First-principles data

| Crystal | Space group | System | Theory | Remark | Result |
|---|---|---|---|---|---|
| low-density amorphous InGaZnO4 (4.75 g/cm³) containing one interstitial O2 molecule | - | void-adjacent site where it sits as triplet O2 in charge state 0, neither O bonded to a metal | HSE06 | a learned potential made the glass; not checked against measurements, and a related check on crystals missed; one site in one model | correlation energy U including structural relaxation 0.30 eV |
| the gas-phase reaction GaH2(iPr) → GaH2 + iPr | - | - | ωB97M-V//PBE0-D3(BJ) | not checked against measurements | reaction enthalpy for bond cleavage at 298 K 275.0 kJ mol⁻¹; Gibbs free energy of reaction at 298 K and 1 bar 225 kJ mol⁻¹; Gibbs free energy of reaction at 500 K and 1 bar 191 kJ mol⁻¹; Gibbs free energy of reaction at 700 K and 1 bar 157 kJ mol⁻¹ |
| amorphous In-Ga-Zn oxide (In:Ga:Zn = 3:1:2) | - | O atom (bonded to 2 In and 1 Ga; 1.83 Å from the defect) at interstitial H (charge +1; as a hydroxyl; nearest metals Zn at 2.4 Å, In at 2.7 Å, In at 2.7 Å, In at 2.7 Å and Ga at 3.4 Å) | r2SCAN | such values missed their lab check; a learned potential made the glass | ¹⁷O quadrupole coupling C_Q (eQV_zz/h) -4.29 MHz; asymmetry ηQ of the quadrupole coupling tensor 0.84 |
| (110) surface of fluorite PtAl2 with one H adatom per cell | - | cell cross-section parallel to the surface: 148 Å² | LAK + Boltzmann transport | the same calculation in r2SCAN missed its lab check on pure metals | diffuse scattering fraction 1 - p (0 for specular scattering) 0.481; (ρ_film − ρ0)·t/2 for a thick film with two identical surfaces, averaged over current directions 7.00 μΩ cm nm; thickness-normalised excess resistivity Δρ·d for one surface of a thick film, current in the [1-10] direction 6.10 μΩ cm nm; thickness-normalised excess resistivity Δρ·d for one surface of a thick film, current in the [001] direction 7.89 μΩ cm nm; diffuse electron scattering cross section per defect 18.5 Å²; excess ρ·t over the clean surface for a normalized defect density of 1 nm⁻² 2.69 μΩ cm nm |
| transfer of one C2H5 group from adsorbed Al(Me-amd)(C2H5)2 to the Al/Sc-terminated Al3Sc(111) surface to leave adsorbed Al(Me-amd)(C2H5) | - | Me-amd: N,N'-dimethylacetamidinate | RPBE//rev-vdW-DF2 | the reactant is unbound in this method, so this means little | reaction barrier measured from the adsorbed reactant 0.58 eV |
| methylated amorphous SiO2 as a model for SiOCH, with 2.8 Si–CH3 nm⁻² and 1.4 OH nm⁻² | - | reaction O-H* + Ru(cymene)(chd) → O-Ru(cymene)(chd·H)* (Ru(cymene)(chd) = (1,3-cyclohexadiene)(p-cymene)ruthenium) at a full inhibitor layer of acetic acid (bound by AcOH + OH* → C2H3O2* + H2O; 0.7 per nm²), 1.45 nm² slab cell, gas phase at 10 Pa | transition-state theory on rev-vdW-DF2//r²SCAN+rVV10 | not checked against measurements; from a constrained structure, not a true saddle; one patch of a glass that a learned potential made; the slab may have a lower form; with estimated vibrations | activation energy for reaction out of the adsorbed state from the Arrhenius equation at 250 °C 1.96 eV; log10 of the first-order rate constant for reaction of the adsorbed species, in s⁻¹, at 250 °C -7.0; decadic logarithm of the reverse reaction rate constant, k in s⁻¹, at 250 °C 0.8; log10 of the site-normalized forward reaction rate in s⁻¹ at 250 °C, treating the reaction as irreversible -16.2 |
| amorphous Ga2O3 | - | Ga atom (bonded to 4 O at 1.81 to 1.89 Å), defect-free, quenched sample 1 | r2SCAN | such values missed their lab check; a learned potential made the glass | ⁷¹Ga quadrupolar coupling constant C_Q 19.4 MHz; asymmetry ηQ of the quadrupole coupling tensor 0.28 |
| wurtzite AlN co-doped with Zn (8.33% of cation sites) and Hf (8.33% of cation sites) | - | (0001) film, +1% biaxial strain, one Al40Zn4Hf4N48 SQS | r²SCAN+rVV10 | - | density 4.299 g/cm^3; effective polar phonon frequency (⊥ c) 621 cm-1; effective IR-active phonon frequency for E ∥ c 522 cm-1 |
| *RhCl3 + *AlCl2 → *AlCl3 + *RhCl2 on the mixed Al/Rh-terminated RhAl(110) surface | - | - | harmonic transition-state theory on RPBE//rev-vdW-DF2 | the path may rise further; only an estimate, as no saddle converged | log10 of the forward rate constant in s⁻¹ at 200 °C, per site at unit coverages 7.8; log10 of the forward rate constant in s⁻¹ at 300 °C, per site at unit coverages 8.5; log10 of the forward rate constant in s⁻¹ at 400 °C, per site at unit coverages 9.0; log10 of the reverse rate constant in s⁻¹ at 300 °C, per site at unit coverages 1.8 |
| O-site N in amorphous In-Zn mixed oxide ([In]:[Zn] = 1:1) | - | - | DD-PBE0 | a learned potential made the glass; not checked against measurements, and a related check on crystals missed; a single hole may be bound too weakly | standard deviation over sites of the effective correlation energy U 0.53 eV |
| the gas-phase dissociative electron attachment e⁻ + RuCl2(CO)2 → RuCl(CO)2 + Cl⁻ | - | - | ωB97M-V//ωB97X-D3(BJ) | not checked against measurements | 0 K thermochemical threshold energy -0.77 eV |
| substitutional B at the Mo site 0.1 Å below the Mo/Si-terminated (110) surface of tetragonal MoSi2 | - | boron relaxes away from the ideal site | BEEF-vdW on rescaled rev-vdW-DF2 geometries | the same calculation in rev-vdW-DF2 missed its lab check on pure metals | ΔE for host + BH3(g) → host with B in place of one Mo + 3/2 H2(g) + Mo(s) 1.62 eV |
| Hf in place of one Cu atom 1.0 Å below the Al-terminated θ-CuAl2(001) surface | - | - | r²SCAN+rVV10 on rescaled rev-vdW-DF2 geometries | the same calculation in rev-vdW-DF2 missed its lab check on pure metals; a whole plane shifted sideways, so it may depend on the slab's size; reference state: a host atom moved far off its site; reference state: metastable, as a structure with a displaced host atom lies lower | ΔE_seg (this site minus the equivalent site at 3.5 Å depth) -1.03 eV |
| gas-phase dissociative ionization e⁻ + n-C3F7I → CF2ICF2 + CF3⁺ + 2 e⁻ | - | parent molecule: heptafluoro-1-iodopropane | ωB97M-V//ωB97X-D3(BJ) | - | 0 K thermochemical threshold energy 12.83 eV |
| Ru | P63/mmc | extrinsic stacking fault on (0001) | LDA on r²SCAN geometries | not checked against measurements | fault energy per unit area 1039 mJ/m² |
| gas-phase reaction SnH3Et → SnH4 + C2H4 | - | - | transition-state theory on ωB97M(2)//PBE0-D3(BJ) | not checked against measurements | log10 k_uni (s⁻¹) in the high-pressure limit at 200 °C -26.8; log10 k_uni (s⁻¹) in the high-pressure limit at 300 °C -19.8; log10 k_uni (s⁻¹) in the high-pressure limit at 400 °C -14.9 |
| C | Fd-3m | Cu on C's site, charge +1, spin 1, about C3v symmetry | r²SCAN on HSE06 geometries | - | total net spin on carbon atoms 1.59 electrons; total net spin on copper atoms 0.41 electrons |
| P-doped amorphous SiO2 (PSG) with eight Si atoms for every P atom (simulation cell Si32P4O74) | - | reaction Si-O + H2 → Si-H + H-O of one molecule with one Si-O bond, attack at the Si of one SiO4 unit, 1.62 Å bond taken as typical, leaving O shared by 2 Si with a bridging angle of 148° | r²SCAN on r²SCAN+rVV10 geometries | the same calculation in r2SCAN+rVV10 missed its lab check on reaction energies; the glass is a bond-switching model | ΔrE relative to the infinitely separated molecule and glass, negative if exoergic 1.55 eV |
| bare Cu(111) | - | bis(ethylcyclopentadienyl)ruthenium adsorbed on a full inhibitor layer of butanethiol (bound by BuSH → C4H9S* + ½ H2; 6.1 per nm²), less one molecule per cell,, 1.48 nm² cell | transition-state theory on optB88-vdW//r²SCAN+rVV10 | not checked against measurements; with estimated vibrations | kB T² d ln k_des/dT for molecular desorption at 250 °C 0.92 eV; log10(k_des/s⁻¹) for molecular desorption at 150 °C 7.3; log10(k_des/s⁻¹) for molecular desorption at 250 °C 9.4; log10(k_des/s⁻¹) for molecular desorption at 350 °C 10.8 |
| pristine (100) surface of TiN | - | reaction MoO2Cl2 → MoO2Cl* + Cl* at a full inhibitor layer of aniline (bound by aniline → C6H6N* + ½ H2; 4.5 per nm²), less one molecule per cell,, 1.78 nm² slab cell, gas phase at 10 Pa | transition-state theory on optB88-vdW//r²SCAN+rVV10 | not checked against measurements; the product can fall back, so it assumes a further step that takes 1 s; with estimated vibrations | log10 of the net rate per site in s⁻¹ at 250 °C, ignoring competing reactions -6.2; log10 of the net rate per site in s⁻¹ at 400 °C, ignoring competing reactions -4.6; log10 of the net rate per site in s⁻¹ at 550 °C, ignoring competing reactions -3.5 |
| clean molybdenum (110) surface | - | Mo(CO)6 adsorbed on a full inhibitor layer of HCOOH (bound by HCOOH → CHO2* + ½ H2; 7.2 per nm²), less one molecule per cell,, 1.54 nm² surface unit cell | rev-vdW-DF2//r²SCAN+rVV10 | not checked against measurements | molecular E_ads, negative for exothermic adsorption -0.67 eV |
| CH3CCHC(CH3)O adsorbed on Al-terminated RuAl(100) | - | - | rev-vdW-DF2 | - | nearest-neighbour C_ads–Al_surf distance 2.07 Å; nearest-neighbour O_ads–Al_surf distance 1.79 Å; maximum C–C bond distance in the adsorbate 1.53 Å; carbon–oxygen bond length in the adsorbate 1.34 Å |
| sinoite (Si2N2O) | - | vacancy-O pair (V_Si–O_N), charge +1, atom: Si with 2 O at 1.62 to 1.63 Å and 2 N at 1.71 to 1.73 Å, 1.6 Å from the defect | r²SCAN ΔSCF | such values missed their lab check; the frozen core may make Si's shifts 10 to 20% too large | Si 2p core-level shift relative to the perfect crystal 0.87 eV; initial-state Si 2p binding-energy shift with respect to the pristine crystal 0.73 eV; final-state relaxation contribution to the Si 2p BE shift from the perfect-lattice value 0.14 eV |
| Hf(NMe2)4 adsorbed on fluorinated monoclinic HfO2(001), with 7.6 bridging F per nm² | - | coverage 0.95 per nm², intact | RPBE-D3//r²SCAN+rVV10 | not checked against measurements; one of several forms of this termination; the surface is metastable, as it has a lower form | adsorption energy (negative if bound) -2.67 eV |